Simulation summary

With r2SCAN meta-GGA, we obtain for HfO$_{2}$:Sc,V (9.38 and 9.38 cat%, respectively) in the monoclinic P21/c phase (zero external stress, random alloy modelled by one Hf$_{26}$Sc$_{3}$V$_{3}$O$_{64}$ SQS) (remark: not checked against measurements) a shortest axis of the pseudocubic unit cell of 5.085 Å, an intermediate-length cell edge in the pseudocubic setting of 5.120 Å and a longest pseudocubic lattice parameter of 5.323 Å.
Calculations on Ca-doped tetragonal (P42/nmc) Hf$_{0.75}$Zr$_{0.25}$O$_{2}$ with Ca on 6.25% of cation sites and compensating vacancies on 3.12% of O sites (zero external stress, random alloy modelled by one Hf$_{23}$Zr$_{7}$Ca$_{2}$O$_{62}$ SQS) with GGA-PBEsol (remark: not checked against measurements; the tetragonal cell is distorted, and is tetragonal only on average) yield a shortest axis of the pseudocubic unit cell of 5.091 Å, an intermediate-length cell edge in the pseudocubic setting of 5.092 Å and a longest pseudocubic lattice parameter of 5.131 Å.
Calculations on ZrO$_{2}$:Ge,Ti (6.25 and 6.25 cat%, respectively) in the monoclinic P21/c phase (zero external stress, random alloy modelled by one Zr$_{28}$Ge$_{2}$Ti$_{2}$O$_{64}$ SQS) with r²SCAN+rVV10 (remark: not checked against measurements) yield a shortest axis of the pseudocubic unit cell of 5.104 Å, an intermediate-length cell edge in the pseudocubic setting of 5.134 Å and a longest pseudocubic lattice parameter of 5.339 Å.
With r²SCAN+rVV10, we obtain for antipolar orthorhombic (Pbca) Hf0.5Zr0.5O2 with Sr on 6.25% of the cation sites and compensating vacancies on 3.12% of the O sites (clamped to the polar phase's (111) plane at +2% biaxial strain, in its own lowest orientation, one quasi-random Hf15Zr15Sr2O62 cell) (remark: not checked against measurements) a shortest axis of the pseudocubic unit cell of 5.064 Å, an intermediate-length cell edge in the pseudocubic setting of 5.158 Å and a longest pseudocubic lattice parameter of 5.308 Å.
With r²SCAN+rVV10, we obtain for ZrO$_{2}$:La,V (9.38 and 9.38 cat%, respectively) in the monoclinic P21/c phase (zero external stress, random alloy modelled by one Zr$_{26}$La$_{3}$V$_{3}$O$_{64}$ SQS) (remark: not checked against measurements) a shortest axis of the pseudocubic unit cell of 5.154 Å, an intermediate-length cell edge in the pseudocubic setting of 5.209 Å and a longest pseudocubic lattice parameter of 5.395 Å.
With r2SCAN meta-GGA, we obtain for ZrO$_{2}$ in the tetragonal P42/nmc structure with Al replacing 3.12% of the cations and H replacing 1.56% of the anions (zero external stress, random alloy modelled by one Zr$_{31}$AlO$_{63}$H SQS) (remark: not checked against measurements) a shortest axis of the pseudocubic unit cell of 5.081 Å, an intermediate-length cell edge in the pseudocubic setting of 5.081 Å and a longest pseudocubic lattice parameter of 5.220 Å.
With r²SCAN+rVV10, we obtain for polar orthorhombic (Pca21) ZrO2 with Lu on 6.25% of the cation sites and compensating vacancies on 1.56% of the O sites (clamped to the polar phase's (001) plane at 0% biaxial strain, in its own lowest orientation, one quasi-random Zr30Lu2O63 cell) (remark: not checked against measurements) a shortest axis of the pseudocubic unit cell of 5.071 Å, an intermediate-length cell edge in the pseudocubic setting of 5.106 Å and a longest pseudocubic lattice parameter of 5.274 Å.